| formula | case | theory | remark | initial-state indium 1s core-electron binding energy minus its mean value in the film without defects [eV] | defect-induced initial-state shift in the In 1s binding energy of the same atom [eV] |
|---|---|---|---|---|---|
| amorphous InGaZnO4 with a low mass density of 5.24 g cm⁻³ | In atom (bonded to 5 O; 2.67 Å from the defect) at interstitial H (charge +1; as a hydroxyl; nearest metals Zn at 2.4 Å, In at 2.5 Å, In at 2.7 Å, In at 2.7 Å and Zn at 3.6 Å) | DFT-r2SCAN | not checked against measurements; a learned potential made the glass; without the cell's charged background, about 0.2 eV higher per unit of positive charge; with the core hole its sign may differ | -0.26 | 0.35 |